1. C₁₂H₁₉NO₃ [P1, no. 1]: r²SCAN+rVV10 ΔE(VB1–VB2) 0.06 eV
2. CH8BLiN2O [C2/c]: r²SCAN+rVV10 ΔE(VB1–VB2) 0.00 eV
3. Na₂TmSbTe₄ [P2/m, no. 10]: r²SCAN+rVV10 ΔE(VB1–VB2) 0.85 eV
4. barium hexafluorotitanate (BaTiF₆) [R-3, no. 148]: r²SCAN ΔE(VB1–VB2) 0.00 eV
5. CdZnSe2 [P-4m2]: r²SCAN+rVV10 ΔE(VB1–VB2) 0.00 eV
6. BaAs₂ [Pc, no. 7]: r²SCAN+rVV10 ΔE(VB1–VB2) 0.00 eV
7. RbPbRhCl₆ [P312, no. 149]: r²SCAN+rVV10 ΔE(VB1–VB2) 0.40 eV
8. Pb2ZrTiO6 [Cm]: r²SCAN ΔE(VB1–VB2) 0.81 eV
9. C₁₂H₂₈Cd₃N₃₀O₂ [C2, no. 5]: r²SCAN+rVV10 ΔE(VB1–VB2) 0.00 eV
10. Bi11O16(PO4) [P1]: r²SCAN ΔE(VB1–VB2) 0.08 eV
11. K₄Y₃ScSe₈ [R-3m, no. 166]: r²SCAN+rVV10 ΔE(VB1–VB2) 0.00 eV
12. bismuth tantalate (BiTaO₄) [Pnc2, no. 30]: r²SCAN ΔE(VB1–VB2) 0.09 eV
13. C9H6O3W [P21/m]: r²SCAN+rVV10 ΔE(VB1–VB2) 0.00 eV
14. C₁₀H₇Br₅O₂ [Cc, no. 9]: r²SCAN+rVV10 ΔE(VB1–VB2) 0.00 eV
15. chalcopyrite beryllium silicon nitride: r²SCAN ΔE(VB1–VB2) 0.00 eV
16. iodine monochloride (ICl) [P2₁/c, no. 14]: r²SCAN+rVV10 ΔE(VB1–VB2) 0.00 eV